Calculated properties

SnPb7S2Se2Te4 [I4mm] by DFT-LDA (remark: doubtful: it includes the strain energy of another functional's geometry) -> mixing energy relative to Pb4SSeTe2 and Sn4SSeTe2 in the P4mm structure -2.871 meV per atom
Sn5Pb3S2Se2Te4 [I4mm] by DFT-LDA (remark: doubtful: it includes the strain energy of another functional's geometry) -> mixing energy relative to Pb4SSeTe2 and Sn4SSeTe2 in the P4mm structure -3.198 meV per atom